Calculated properties

## nitrogen vacancy near the SiO$_2$/GaN(1$\bar{1}$00) interface, 6.2 Å into the GaN from interface 1, at a site bonded to 4 Ga
HSE06 results
remark: one site in one model; a metastable level; this method missed its lab check
Franck–Condon (vertical) charge transition level, +3 → +2, above the GaN valence band edge: 1.41 eV
Franck-Condon relaxation energy in charge state +2 after the vertical transition from +3: 0.94 eV
Franck–Condon (vertical) charge transition level, +2 → +3, above the GaN valence band edge: -0.36 eV
Franck-Condon relaxation energy in charge state +3 after the vertical transition from +2: 0.83 eV
mass-weighted displacement ΔQ between charge states +3 and +2: 4.1 amu^½ Å